Computed values

Within r²SCAN, GaRh4Sr2Ge3 (space group P-4m2) is found to have an electrons per atom (filled shells, Rh 4d) of 8.5, a band centre from the Fermi level (filled shells, Rh 4d) of -2.71 eV, an electrons per atom (filled shells, Ga 4s) of 1.3, a band centre from the Fermi level (filled shells, Ga 4s) of -6.65 eV, an electrons per atom (filled shells, Ga 4p) of 2.1 and a band centre from the Fermi level (filled shells, Ga 4p) of -3.30 eV.
Zn2TlNaBr6 (space group C2/c) was studied in r2SCAN+rVV10, where its electrons per atom (filled shells, Tl 6s) equals 2.0, its band centre from the valence band top (filled shells, Tl 6s) equals -3.25 eV, its electrons per atom (filled shells, Tl 6p) equals 0.8, its electrons per atom (filled shells, Zn 3d) equals 10, its band centre from the valence band top (filled shells, Zn 3d) equals -6.02 eV and its electrons per atom (filled shells, Br 4p) equals 5.6.
Within r2SCAN+U, triclinic FeVO4 (space group P-1) is found to have an electrons per atom (filled shells, Fe 3d) of 5.6, a band centre from the valence band top (filled shells, Fe 3d) of -5.56 eV, an electrons per atom (filled shells, V 3d) of 2.9, a band centre from the valence band top (filled shells, V 3d) of -3.14 eV, an electrons per atom (filled shells, O 2p) of 4.9 and a band centre from the valence band top (filled shells, O 2p) of -2.34 eV.
Within r2SCAN+rVV10, Ba6SeS5 (space group C2/m) is found to have an electrons per atom (filled shells, Ba 5p) of 6.0, a band centre from the valence band top (filled shells, Ba 5p) of -11.61 eV, an electrons per atom (filled shells, Se 4p) of 5.5, a band centre from the valence band top (filled shells, Se 4p) of -0.64 eV, an electrons per atom (filled shells, S 3p) of 5.5 and a band centre from the valence band top (filled shells, S 3p) of -0.80 eV.
Within r²SCAN, Sr3P4O13 (strontium tetraphosphate) (space group P-1) is found to have an electrons per atom (filled shells, P 3p) of 1.1, a band centre from the valence band top (filled shells, P 3p) of -5.29 eV, an electrons per atom (filled shells, O 2p) of 5.1 and a band centre from the valence band top (filled shells, O 2p) of -2.64 eV.
Zn5Ag2Ru (space group I4/mmm) was studied in r²SCAN, where its electrons per atom (filled shells, Ru 4d) equals 8.1, its band centre from the Fermi level (filled shells, Ru 4d) equals -2.13 eV, its electrons per atom (filled shells, Ag 4d) equals 9.9, its band centre from the Fermi level (filled shells, Ag 4d) equals -5.45 eV, its electrons per atom (filled shells, Zn 3d) equals 10 and its band centre from the Fermi level (filled shells, Zn 3d) equals -7.76 eV.
Within r²SCAN, La4Zn2GaAl (space group R-3m) is found to have an electrons per atom (filled shells, La 5d) of 2.4, a band centre from the Fermi level (filled shells, La 5d) of -1.66 eV, an electrons per atom (filled shells, La 4f) of 0.2, a band centre from the Fermi level (filled shells, La 4f) of -0.91 eV, an electrons per atom (filled shells, Zn 3d) of 9.9 and a band centre from the Fermi level (filled shells, Zn 3d) of -7.23 eV.
Within r²SCAN, InAgYGd (space group F-43m) is found to have an electrons per atom (filled shells, Ag 4d) of 9.8, a band centre from the Fermi level (filled shells, Ag 4d) of -4.89 eV, an electrons per atom (filled shells, In 5s) of 1.2, a band centre from the Fermi level (filled shells, In 5s) of -5.64 eV, an electrons per atom (filled shells, In 5p) of 2.7 and a band centre from the Fermi level (filled shells, In 5p) of -1.59 eV.
BaSrLaWO6 (space group P222) was studied in r2SCAN+U, where its electrons per atom (filled shells, W 5d) equals 3.2, its band centre from the valence band top (filled shells, W 5d) equals -5.22 eV, its electrons per atom (filled shells, O 2p) equals 5.0 and its band centre from the valence band top (filled shells, O 2p) equals -4.00 eV.
PbFCl-type NdSF was studied in r²SCAN, where its electrons per atom (filled shells, Nd 5d) equals 1.5, its band centre from the valence band top (filled shells, Nd 5d) equals -3.60 eV, its electrons per atom (filled shells, S 3p) equals 4.7, its band centre from the valence band top (filled shells, S 3p) equals -1.58 eV, its electrons per atom (filled shells, F 2p) equals 5.6 and its band centre from the valence band top (filled shells, F 2p) equals -5.50 eV.
GaCuRhNb (space group F-43m) was studied in r²SCAN, where its electrons per atom (filled shells, Ga 4s) equals 1.1, its band centre from the valence band top (filled shells, Ga 4s) equals -7.46 eV, its electrons per atom (filled shells, Ga 4p) equals 2.5 and its band centre from the valence band top (filled shells, Ga 4p) equals -3.45 eV.
CoKCsCl4 (space group P21/m) was studied in r2SCAN+U+rVV10, where its electrons per atom (filled shells, Cs 5p) equals 6.0, its band centre from the valence band top (filled shells, Cs 5p) equals -6.41 eV, its electrons per atom (filled shells, K 3p) equals 6.0, its band centre from the valence band top (filled shells, K 3p) equals -11.82 eV, its electrons per atom (filled shells, Co 3d) equals 7.2 and its band centre from the valence band top (filled shells, Co 3d) equals -2.69 eV.
PaMn4Li3O12 (space group Im-3) was studied in r2SCAN+U, where its electrons per atom (filled shells, Mn 3d) equals 4.8, its band centre from the valence band top (filled shells, Mn 3d) equals -3.92 eV, its electrons per atom (filled shells, Pa 6d) equals 1.5, its band centre from the valence band top (filled shells, Pa 6d) equals -3.64 eV, its electrons per atom (filled shells, Pa 5f) equals 1.4 and its band centre from the valence band top (filled shells, Pa 5f) equals -2.22 eV.
Co4YSb2 (space group P42/mnm) was studied in r²SCAN, where its electrons per atom (filled shells, Y 4d) equals 2.4, its band centre from the Fermi level (filled shells, Y 4d) equals -2.80 eV, its electrons per atom (filled shells, Co 3d) equals 7.9, its band centre from the Fermi level (filled shells, Co 3d) equals -2.23 eV, its electrons per atom (filled shells, Sb 5s) equals 1.5 and its band centre from the Fermi level (filled shells, Sb 5s) equals -10.53 eV.
Within r²SCAN, AlCuLa (space group Pnma) is found to have an electrons per atom (filled shells, La 5d) of 2.5, a band centre from the Fermi level (filled shells, La 5d) of -2.10 eV, an electrons per atom (filled shells, La 4f) of 0.2, a band centre from the Fermi level (filled shells, La 4f) of -1.47 eV, an electrons per atom (filled shells, Cu 3d) of 9.7 and a band centre from the Fermi level (filled shells, Cu 3d) of -3.29 eV.
KH5P2O8 (space group P21/c) was studied in r²SCAN, where its electrons per atom (filled shells, O 2p) equals 5.0 and its band centre from the valence band top (filled shells, O 2p) equals -2.75 eV.
PtMnCaGe2 (space group I-4m2) was studied in r²SCAN, where its electrons per atom (filled shells, Mn 3d) equals 5.6, its band centre from the Fermi level (filled shells, Mn 3d) equals -3.08 eV, its electrons per atom (filled shells, Pt 5d) equals 9.1, its band centre from the Fermi level (filled shells, Pt 5d) equals -3.86 eV, its electrons per atom (filled shells, Ge 4s) equals 1.5 and its band centre from the Fermi level (filled shells, Ge 4s) equals -9.23 eV.
Ga2Nb2Zr (space group P4/mbm) was studied in r²SCAN, where its electrons per atom (filled shells, Zr 4d) equals 3.0, its band centre from the Fermi level (filled shells, Zr 4d) equals -1.46 eV, its electrons per atom (filled shells, Nb 4d) equals 4.3, its band centre from the Fermi level (filled shells, Nb 4d) equals -1.62 eV, its electrons per atom (filled shells, Ga 4s) equals 1.0 and its band centre from the Fermi level (filled shells, Ga 4s) equals -6.83 eV.
Within r2SCAN+rVV10, AgHgBr3 (space group Cmc21) is found to have an electrons per atom (filled shells, Ag 4d) of 9.9, a band centre from the valence band top (filled shells, Ag 4d) of -2.24 eV, an electrons per atom (filled shells, Hg 5d) of 10, a band centre from the valence band top (filled shells, Hg 5d) of -6.54 eV, an electrons per atom (filled shells, Br 4p) of 5.5 and a band centre from the valence band top (filled shells, Br 4p) of -2.58 eV.
Within r2SCAN+rVV10, K3CeSc3Se8 (space group R-3m) is found to have an electrons per atom (filled shells, Se 4p) of 4.8 and a band centre from the valence band top (filled shells, Se 4p) of -1.68 eV.
cubic lithium antimonide was studied in r²SCAN, where its electrons per atom (filled shells, Sb 5s) equals 1.6, its band centre from the valence band top (filled shells, Sb 5s) equals -8.83 eV, its electrons per atom (filled shells, Sb 5p) equals 4.9 and its band centre from the valence band top (filled shells, Sb 5p) equals -1.97 eV.
Within r2SCAN+U+rVV10, VAgRb2Br6 (space group C2/m) is found to have an electrons per atom (filled shells, Rb 4p) of 6.0, a band centre from the valence band top (filled shells, Rb 4p) of -10.13 eV, an electrons per atom (filled shells, Ag 4d) of 9.9, a band centre from the valence band top (filled shells, Ag 4d) of -2.21 eV, an electrons per atom (filled shells, V 3d) of 3.4 and a band centre from the valence band top (filled shells, V 3d) of -2.06 eV.
Within r²SCAN, ZnAuTi (space group P-6m2) is found to have an electrons per atom (filled shells, Ti 3d) of 3.0, a band centre from the Fermi level (filled shells, Ti 3d) of -1.62 eV, an electrons per atom (filled shells, Au 5d) of 9.6, a band centre from the Fermi level (filled shells, Au 5d) of -5.23 eV, an electrons per atom (filled shells, Zn 3d) of 9.9 and a band centre from the Fermi level (filled shells, Zn 3d) of -7.51 eV.
Within r²SCAN, cubic perovskite rubidium zinc fluoride is found to have an electrons per atom (filled shells, Rb 4p) of 6.0, a band centre from the valence band top (filled shells, Rb 4p) of -7.56 eV, an electrons per atom (filled shells, Zn 3d) of 10, a band centre from the valence band top (filled shells, Zn 3d) of -3.30 eV, an electrons per atom (filled shells, F 2p) of 5.8 and a band centre from the valence band top (filled shells, F 2p) of -2.38 eV.
MgSn2Sb2 (space group Cmc21) was studied in r2SCAN+rVV10, where its electrons per atom (filled shells, Sb 5p) equals 3.7 and its band centre from the Fermi level (filled shells, Sb 5p) equals -2.93 eV.
Within r²SCAN, Rb2Sr2UO6 (space group C2/m) is found to have an electrons per atom (filled shells, Rb 4p) of 6.0, a band centre from the valence band top (filled shells, Rb 4p) of -9.91 eV, an electrons per atom (filled shells, U 6d) of 1.8, a band centre from the valence band top (filled shells, U 6d) of -2.46 eV, an electrons per atom (filled shells, U 5f) of 2.4 and a band centre from the valence band top (filled shells, U 5f) of -1.31 eV.
Within r²SCAN, NiMn4Zr5 (space group P4/mmm) is found to have an electrons per atom (filled shells, Zr 4d) of 3.3, a band centre from the Fermi level (filled shells, Zr 4d) of -1.79 eV, an electrons per atom (filled shells, Mn 3d) of 5.6, a band centre from the Fermi level (filled shells, Mn 3d) of -2.60 eV, an electrons per atom (filled shells, Ni 3d) of 8.8 and a band centre from the Fermi level (filled shells, Ni 3d) of -2.23 eV.
YNiCuIn (space group F-43m) was studied in r²SCAN, where its electrons per atom (filled shells, Y 4d) equals 2.4, its band centre from the Fermi level (filled shells, Y 4d) equals -2.40 eV, its electrons per atom (filled shells, Ni 3d) equals 8.9, its band centre from the Fermi level (filled shells, Ni 3d) equals -1.45 eV, its electrons per atom (filled shells, Cu 3d) equals 9.7 and its band centre from the Fermi level (filled shells, Cu 3d) equals -3.20 eV.
Co2Np (space group R3m) was studied in r²SCAN, where its electrons per atom (filled shells, Np 6d) equals 2.9, its band centre from the Fermi level (filled shells, Np 6d) equals -2.93 eV, its electrons per atom (filled shells, Np 5f) equals 4.1, its band centre from the Fermi level (filled shells, Np 5f) equals -0.99 eV, its electrons per atom (filled shells, Co 3d) equals 7.7 and its band centre from the Fermi level (filled shells, Co 3d) equals -2.45 eV.
Within r2SCAN+U, Sr2Fe2O5 (space group Ima2) is found to have an electrons per atom (filled shells, Fe 3d) of 5.7, a band centre from the valence band top (filled shells, Fe 3d) of -5.71 eV, an electrons per atom (filled shells, O 2p) of 5.2 and a band centre from the valence band top (filled shells, O 2p) of -2.66 eV.
Al45V7 (space group C2/m) was studied in r²SCAN, where its electrons per atom (filled shells, V 3d) equals 4.3, its band centre from the Fermi level (filled shells, V 3d) equals -1.67 eV, its electrons per atom (filled shells, Al 3p) equals 2.1 and its band centre from the Fermi level (filled shells, Al 3p) equals -4.07 eV.
Within r2SCAN+rVV10, SbF5 (antimony pentafluoride) (space group I4/m) is found to have an electrons per atom (filled shells, Sb 5s) of 0.6, a band centre from the valence band top (filled shells, Sb 5s) of -7.06 eV, an electrons per atom (filled shells, Sb 5p) of 0.8, a band centre from the valence band top (filled shells, Sb 5p) of -3.78 eV, an electrons per atom (filled shells, F 2p) of 5.6 and a band centre from the valence band top (filled shells, F 2p) of -1.67 eV.